DFT results

With PBEsol, we obtain for CsNa₂Bi in R3̄m a formation energy from the elements of -0.37 eV per atom.